Crystal, Case, Theory, Remark, In 3d core-level shift (CLS) from the mean In binding energy in the pristine film [eV]
amorphous InGaZnO₄ generated with a cooling rate of 270 K/ps, "In atom (with a share of the trapped electrons; neighbours O at 2.10, 2.17, 2.20 and 2.34 Å; nearest metal In at 2.80 Å; 3.9 Å from the defect) at interstitial H (charge -1; as a hydroxyl; nearest metals Zn at 2.5 Å, In at 2.7 Å, Ga at 2.9 Å, In at 3.0 Å and In at 3.0 Å)", HSE06 ΔSCF on r2SCAN geometries, "not checked against measurements; a learned potential made the glass; it may ionize in a larger cell; metals trap two of the electrons, and in HSE06 such forms are almost never as stable as charge +1; without the cell's charged background, about 0.2 eV higher per unit of positive charge", -0.61